According to DD-PBE0 on HSE06 geometries, a complex of vanadium replacing Si and F at an interstitial site in 4H-SiC (space group No. 186) (4H polytype, charge -2, spin 1, on the hexagonal site of Si, about Cs symmetry, nucleus: V with 1 F at 1.92 Å and 4 C at 2.03 to 2.09 Å, part of the defect and with the most spin) (remark: not checked against measurements) has a quadrupole coupling eQVzz/h of ⁵¹V of 9.42 MHz.